Calculated properties

transition-state theory on PBEsol gives one Co adatom at the A step of Pd(111), the step with a square microfacet (remark: the same calculation in r2SCAN+rVV10 missed its lab check on barriers; the adatom is metastable, as it's lower once it enters or rearranges the surface) a k_edge per path for hopping along the step foot (T = 25 °C) of 40 s⁻¹, a k_edge per path for hopping along the step foot (T = 100 °C) of 6900 s⁻¹, a k_edge per path for hopping along the step foot (T = 250 °C) of 2.4e+06 s⁻¹ and a k_edge per path for hopping along the step foot (T = 400 °C) of 6.3e+07 s⁻¹.
r2SCAN+rVV10 predicts that one N2 molecule in amorphous phase of GeSe (at one cell's bottleneck, in a ring of 8 Ge and 7 Se atoms, centred 2.31 Å from the nearest atom of the undisturbed glass, closest contact N to Ge 2.74 Å) (remark: not checked against measurements; a learned potential made the glass; bonds of the glass change; a lower path may be missing) has a permeation energy barrier ΔE_perm (top of the easiest pathway through the glass, with the free gas as zero) of 1.86 eV, an activation energy for diffusion, from the most stable site to the top of the easiest path through the glass of 1.45 eV and a zero-point vibrational energy correction to the permeation barrier height of 0.04 eV.
DFT (PBEsol) predicts that Sb randomly substituted for Si in orthorhombic titanium disilicide (No. 70) (c = 2.9/100 per lattice site, or 4% relative to Si sites only) has a g(EF), electronic density of states per atom at the Fermi level of 0.36 states/(eV atom).
HSE06-D3(BJ) on r2SCAN+rVV10 geometries gives an antiparallel bilayer of MgCl2 on PtSe2 in AbC BaC stacking (sites lettered from the bottom, anions in capitals, strained to a common lattice) (remark: not checked against measurements; sensitive to the layer spacing, which this method didn't relax) a total energy relative to the AbC AcB stacking of -0.28 meV per unit cell.
a collision-limit estimate on r2SCAN-D4//PBE0-D3(BJ) predicts that the gas-phase reaction LaCp2(SiH3) → LaCp2 + SiH3 (remark: not checked against measurements) has a log10 of the upper-bound first-order rate constant (s⁻¹) in the high-pressure limit at 200 °C of -7.4, a log10 of the upper-bound first-order rate constant (s⁻¹) in the high-pressure limit at 300 °C of -2.9 and a log10 of the upper-bound first-order rate constant (s⁻¹) in the high-pressure limit at 400 °C of 0.2.
detailed balance with unit sticking on RPBE//rev-vdW-DF2 gives CH3N(CH3)CH2C(CH3)O adsorbed on the Al-terminated NiAl(100) surface (remark: the same calculation in rev-vdW-DF2 missed its lab check on binding energies) a common logarithm of the desorption rate coefficient k_des in s⁻¹ at 200 °C of 1.8, a common logarithm of the desorption rate coefficient k_des in s⁻¹ at 300 °C of 5.0 and a common logarithm of the desorption rate coefficient k_des in s⁻¹ at 400 °C of 7.3.
r2SCAN+rVV10 gives the non-polar Pbcn phase of Hf0.5Zr0.5O2 with 6.25% of the cations replaced by Zn and 6.25% by W (fully relaxed Hf14Zr14Zn2W2O64 supercell, one special quasi-random structure) an effective coordination number (ECN) of W of 5.6, an average bond length of W of 1.908 angstrom, an effective coordination number (ECN) of O of 2.8 and an average bond length of O of 2.063 angstrom.
DFT (r2SCAN) predicts that Zn diffusion via vacancies in tetragonal N2TaTi (No. 141) (alloy with ordered site occupancy, diffusing atom at a N lattice site, forming a pair with a missing N atom) (remark: not checked against measurements; activation energies built on it missed their lab check) has a migration energy along [010] of 2.66 eV, an upper bound on the 3D migration barrier of 2.74 eV and a highest saddle-point energy for solute jumps, relative to the most stable solute–vacancy pair of 1.78 eV.
r2SCAN+rVV10 gives the band of the skeletal bend at Si bonded to C, two O and Si (mixed with the Si-Si stretch of Si bonded to C, two O and Si; the highest in wavenumber of 3 such; one mode per cell) at the reacting site after the step Si-H* + SiPh(OMe)3 → Si-SiPh(OMe)2* + MeOH on H-terminated Si(100)-(2×1) (one H per dimer atom) (cell covering 1.2 square nanometres) (remark: the product may have lower forms) a relative weight of the specified vibration in the band of 40 %.
r2SCAN on HSE06 geometries predicts that a complex of a N vacancy and Al-site Sc in wurtzite aluminum nitride (No. 186) (charge +2, spin 1/2, about Cs symmetry, nucleus: Sc with 3 N at 2.01 to 2.06 Å, part of the defect and with the most spin) (remark: transition-metal guests' couplings missed their lab check) has an isotropic component of the ⁴⁵Sc hyperfine interaction of 209 MHz and an axial ⁴⁵Sc HFC parameter b (A∥ = A_iso + 2b) of 24.9 MHz.
DFT (r2SCAN) gives an O atom (neighbours Ga at 1.92 Å (which has 4 O), Zn at 1.99 Å (4 O), Zn at 2.00 Å (4 O), Zn at 2.01 Å (4 O)) in amorphous Ga-Zn oxide (Ga:Zn = 1:2) (defect-free, quenched sample 7) (remark: not checked against measurements; a learned potential made the glass) an initial-state O 1s core-level binding energy shift relative to the O average in the defect-free film of 0.17 eV.
r2SCAN-D4/SMD//B3LYP-D4 gives the aqueous cleavage of the Si-N bond of Si(OH)3-N(CH3)SiH3 (a cluster model of SiCN) by OH⁻ (3 further explicit waters, etchant at 1 mol/L, associative path) (remark: this method missed its lab check) a Gibbs free energy of the reactant complex relative to the separated reactants at 25 °C of -19.5 kJ mol⁻¹, a ΔG‡(TS1) vs. separated reactants (Si–O formation, 25 °C) of 43.1 kJ mol⁻¹, a free-energy difference at 25 °C (first intermediate, an adduct, minus separated reactants) of 21.7 kJ mol⁻¹, a Gibbs free energy change from the isolated reactants to the second transition state (hydrogen transfer) at 25 °C of 32.9 kJ mol⁻¹, a free energy of intermediate 2 (an adduct) with respect to the isolated reactants at 25 °C of 18.4 kJ mol⁻¹ and a free energy of the third transition state (Si-N bond breaking) with respect to the isolated reactants at 25 °C of 26.7 kJ mol⁻¹.
PBEsol on HSE06 geometries predicts that a complex of substitutional Sn and substitutional Mg in cubic carbon (No. 227) (charge +2, spin 1, about C3v symmetry, nucleus: Sn with 6 C at 2.01 to 2.29 Å and 1 Mg at 2.25 Å, part of the defect, 2.01 Å from the atom with the most spin) (remark: probably depends on the cell's size) has a spin-up minus spin-down electron count in the atom's Voronoi cell of 0.040 electrons.
rev-vdW-DF2 gives SiH3Cl* → SiH2Cl* + H* on Ni-precovered Ni/Si-terminated NiSi(111) (7.8 Ni/nm²) (1.16 nm² of surface per periodic cell) (remark: not checked against measurements; an adsorbed state may be short-lived; it may split as it lands) a surface reaction energy ΔE, each adsorbate in its own cell of -0.97 eV.
r2SCAN ΔSCF predicts that the nearest metal to an H on metal at an O vacancy holding one H (charge +1) in amorphous indium zinc oxide with an atomic In:Zn ratio of 1:1 (remark: not checked against measurements; a learned potential made the glass; some sites include a lasting rearrangement of the glass) has a site-to-site variation (1σ) in the In 3d core-level shift across the 7 sites where the atom in question is In of 0.28 eV.
r2SCAN+rVV10 gives the reaction P=O + HCl → P(Cl)-OH of one molecule with one P=O bond in P2O5-SiO2 glass with an atomic ratio Si:P of 8:1 (model composition Si32P4O74) (averaged over 3 representative bonds) (remark: this method missed its lab check on reaction energies; the glass is a bond-switching model; many such bonds gave no path) a ΔEr with respect to the isolated gas molecule and the empty glass host (exothermic if < 0) of 0.81 eV.